DFT results

Within RPBE, a Si dangling bond (backed by two Si and one O) near the interface of HfO2 on Si(001) (0.4 Å into the Si from interface 1, the upper (001) face of Si against HfO2, total charge 0, reaction: Si-H → bare Si + H on a nearby anion) (remark: one path at one site in one model; the same calculation in HSE06 missed its lab check) is found to have a forward barrier height of 1.57 eV.

Hf(MeCp)2Me(OMe) adsorbed on amorphous SiO2 with 2.1 OSiMe3 and 2.1 OH per nm² (coverage 0.69 per nm², intact) was studied in r2SCAN+rVV10 (remark: one small patch, and a learned potential made the glass; the surface is metastable, as it has a lower form), where its shortest H···O hydrogen-bond distance (surface O-H donor) equals 1.62 Å, its largest Hf-O bond length change upon adsorption equals 0.074 Å, its largest Hf-C bond length change upon adsorption equals -0.056 Å and its largest C-O bond length change upon adsorption equals 0.026 Å.

A surface Mo atom (bonded to 2 O and 10 Mo, and to O and C of the adsorbate; 0.9 Å below the adsorbate-free surface's top heavy atom) beside intact adsorbed CO2 on Mo(110) surface with a 1/2 ML (2×1) oxygen overlayer in threefold sites (0.89 nm⁻² coverage) was studied in r2SCAN on r2SCAN+rVV10 geometries, where its ground-state partial charge on Mo from Bader analysis equals 0.87 e and its Bader charge of Mo with the core hole (hole charge included) equals 0.41 e.

Within optB88-vdW//rev-vdW-DF2, the reaction H2* → 2 H* on Si-terminated CoSi2(111) precovered with 8.1 Cl per nm² (A = 1.12 nm²) (remark: the same calculation in rev-vdW-DF2 missed its lab check on clean surfaces' barriers; the surface itself rearranges; the clean surface was searched harder than the layer; DFT didn't follow the whole path; the clean surface's value is doubtful) is found to have a coverage-induced shift of the transition-state energy from its clean-surface value, both relative to the gas phase of 0.43 eV.

Within r2SCAN+rVV10, Cu_1 on clean AlN(10-10) (remark: this method missed its lab check on barriers) is found to have a lowest hopping diffusion barrier of 0.566 eV and an Ea for hopping along the second-fastest diffusion direction of 1.267 eV.

CH2C(NH2)NH2(ads) → CH2C(NH)NH2(ads) + H(ads) on NiSi(111) with mixed Ni/Si termination was studied in RPBE//rev-vdW-DF2 (remark: the surface itself rearranges), where its activation energy from the adsorbed reactant equals 0.78 eV and its transition-state energy relative to the gas-phase reactant equals -0.35 eV.

Within HSE06 on r2SCAN geometries, a Ga atom (bonded to 5 O; 3.64 Å from the defect) at an O vacancy (charge 0; the missing O was bonded to 1 In, 1 Ga and 2 Zn; nearest metals Zn at 1.6 Å, Ga at 1.8 Å, Zn at 1.8 Å, In at 2.9 Å and Zn at 3.4 Å) in amorphous oxide with a metal composition of In:Ga:Zn = 2:1:2 (remark: such values missed their lab check; a learned potential made the glass) is found to have a ⁷¹Ga C_Q of 9.9 MHz.

Within PBEsol on rescaled r2SCAN geometries, a free-standing 0.4 nm thick (100) film of Al (space group Fm-3m, cubic) (2 ML, T = 300 K, I ∥ [011]) (remark: not checked against measurements) is found to have a Sharvin conductance per unit width of 8.49 G₀/nm, a Sharvin conductance per unit area of 1.64 ×10¹⁵ S/m², an area-normalized ballistic conductance relative to bulk of 1.12 and a fraction of bulk conductivity at the same constant scattering time of 0.977.